Computed values

ZrGe [Fm-3m] by LAK => near-Fermi-level density of states (DOS, window half-width ≈ 0.2 eV) 0.221 states/eV per atom, avg. Fermi velocity vF 5.078 10⁵ m/s
Hf2Ta3C5 [R-3m], P = 3 GPa by r²SCAN => near-Fermi-level density of states (DOS, window half-width ≈ 0.2 eV) 0.236 states/eV per atom
Ru2NbVN4 [Cm], ε_biax = +2.4% in the (001) plane by r²SCAN => near-Fermi-level density of states (DOS, window half-width ≈ 0.2 eV) 0.527 states/eV per atom, strain energy per atom 14.77 meV per atom, direction-averaged in-plane stress σip (positive for tension) 9.643 GPa
Ti3MoSi4 [Pmmm] by LDA => near-Fermi-level density of states (DOS, window half-width ≈ 0.2 eV) 0.595 states/eV per atom
Ti2GeSi3 [C2], -1.5% biaxial strain in the (001) plane by GGA-PBE => near-Fermi-level density of states (DOS, window half-width ≈ 0.2 eV) 0.370 states/eV per atom
BaNi2AsSb [I4mm], uniaxial strain ε = +1.5% along [001] by GGA-PBE => near-Fermi-level density of states (DOS, window half-width ≈ 0.2 eV) 0.711 states/eV per atom, strain energy per atom 0.668 meV per atom, longitudinal stress in uniaxial tension (+) or compression (−) 0.578 GPa
ordered Ta0.75Nb0.25C [Pmmm], uniaxial strain ε = -0.75% along [001] by GGA-PBE (remark: doubtful: the k-mesh, or the interpolation on it, may be too coarse) => near-Fermi-level density of states (DOS, window half-width ≈ 0.2 eV) 0.319 states/eV per atom
Ti3AlB [Pm-3m], uniaxial strain ε = -3.6% along [110] by WC => near-Fermi-level density of states (DOS, window half-width ≈ 0.2 eV) 0.612 states/eV per atom
Pd2Ge [P63/mmc], P = 6 GPa by GGA-PBE => near-Fermi-level density of states (DOS, window half-width ≈ 0.2 eV) 0.519 states/eV per atom
TiMo2 [Fmmm] by PW91 => near-Fermi-level density of states (DOS, window half-width ≈ 0.2 eV) 1.065 states/eV per atom, avg. Fermi velocity vF 4.506 10⁵ m/s
Al3Mo2 [Fmmm] by TPSS => near-Fermi-level density of states (DOS, window half-width ≈ 0.2 eV) 0.426 states/eV per atom
CrTiCN [P4/mmm], -1% uniaxial strain along [100] by GGA-PBEsol (remark: not the ground state) => near-Fermi-level density of states (DOS, window half-width ≈ 0.2 eV) 0.639 states/eV per atom, avg. Fermi velocity vF 3.330 10⁵ m/s, spin polarization near the Fermi level 46.65 %, highest spin moment of any atom 1.592 μ_B
PbCrSi [C2] by LDA => near-Fermi-level density of states (DOS, window half-width ≈ 0.2 eV) 0.850 states/eV per atom, spin polarization near the Fermi level 19.90 %, highest spin moment of any atom 1.799 μ_B
TiTa2NbC4 [Cm], -1.5% biaxial strain in the (010) plane by GGA-PBEsol => near-Fermi-level density of states (DOS, window half-width ≈ 0.2 eV) 0.311 states/eV per atom, strain energy per atom 10.92 meV per atom, direction-averaged in-plane stress σip (positive for tension) -10.69 GPa
HfZr2NbSi4 [Pmmm] by GGA-PBEsol => near-Fermi-level density of states (DOS, window half-width ≈ 0.2 eV) 0.503 states/eV per atom
ReSSe [P-6m2], lattice fixed to that of WSSe by PBE+D3(BJ) => near-Fermi-level density of states (DOS, window half-width ≈ 0.2 eV) 0.852 states/eV per atom, spin polarization near the Fermi level 12.60 %, highest spin moment of any atom 0.322 μ_B
ordered In0.5Ga0.5 [R-3m] by rSCAN (remark: doubtful) => near-Fermi-level density of states (DOS, window half-width ≈ 0.2 eV) 0.340 states/eV per atom
L12 PtNi3 [Pm-3m] by rSCAN => near-Fermi-level density of states (DOS, window half-width ≈ 0.2 eV) 1.265 states/eV per atom, spin polarization near the Fermi level -76.42 %, highest spin moment of any atom 0.920 μ_B
Ba2NbSnO6 [P4/mmm] by GGA-PBEsol => near-Fermi-level density of states (DOS, window half-width ≈ 0.2 eV) 0.191 states/eV per atom
TiMoAl2 [Pmmm], at 3 GPa by r²SCAN => near-Fermi-level density of states (DOS, window half-width ≈ 0.2 eV) 0.484 states/eV per atom
Sb [Pm-3m] by r²SCAN => near-Fermi-level density of states (DOS, window half-width ≈ 0.2 eV) 0.458 states/eV per atom, avg. Fermi velocity vF 16.59 10⁵ m/s
MoZr2N3 [P-3m1], lattice fixed to that of HfZr2N3 by LDA => near-Fermi-level density of states (DOS, window half-width ≈ 0.2 eV) 0.516 states/eV per atom
HgPbF6 [P4/mmm] by LDA => near-Fermi-level density of states (DOS, window half-width ≈ 0.2 eV) 0.133 states/eV per atom
ordered Pt2Ge0.5Si0.5 [C2/m] by r²SCAN => near-Fermi-level density of states (DOS, window half-width ≈ 0.2 eV) 0.240 states/eV per atom